Simulation summary

CaTi2O4 in Cmcm, Ga substituting for Ti, 1 in 12 by AM05 → near-Fermi-level density of states (DOS, window half-width ≈ 0.4 eV) 0.417 states/eV per atom
NiAl8 in I4/mmm, V_Al⁰ center (next to 11 Al and 1 Ni), 27-atom host supercell by vdW-DF-cx → near-Fermi-level density of states (DOS, window half-width ≈ 0.4 eV) 0.451 states/eV per atom